We ran harmonic transition-state theory on optB88-vdW//rev-vdW-DF2 on the reaction Ti(CH3)2Cp2* → Ti(CH3)Cp2* + CH3* on Si-terminated C54-TiSi2(111) precovered with 8.8 Cl per nm² (surface cell area 1.82 nm²) (remark: the same calculation in rev-vdW-DF2 missed its lab check on clean surfaces' barriers; the barrier may be far too high, as the path may not begin at the reactant's lowest pose; the surface itself rearranges; counts from the reactant's rearranged layer; the top may be too high, as its layer is in a higher form than the reactant's; may include a further rebuilding of the surface; any barrier to entering the layer is left out; no saddle, and the path may rise further; may be too fast, as any rise to the separated fragments isn't counted) and found that its log10 of the reaction probability per collision from the gas (300 °C, if the layer doesn't block it) is -5.0.
When the reaction Si-O-H* + AlMe3 → Si-O-AlMe2* + CH4 (next cycle's ligand exchange; following O-H* + SiCl4 → O-SiCl3* + HCl and then O-SiCl3* + H2O → O-SiCl2(OH)* + HCl and then O-SiCl2(OH)* + H2O → O-SiCl(OH)2* + HCl and then O-SiCl(OH)2* + H2O → O-Si(OH)3* + HCl; the grafted Si is bonded to one O of the surface) on OH-terminated α-cristobalite SiO$_{2}$(101) with 4.9 OH nm⁻² as single silanols (1.63 nm² supercell) is calculated with HSE06-D3(BJ)//r2SCAN+rVV10 with a CCSD(T) cluster correction (remark: not checked against measurements), the adsorption energy before reaction (negative if bound) is -1.21 eV, the reaction energy (from the separated reactants to the separated products) is -2.16 eV, the reaction energy (from the separated reactants to the adsorbed products, before desorption) is -2.31 eV and the desorption energy of the gaseous product is 0.14 eV.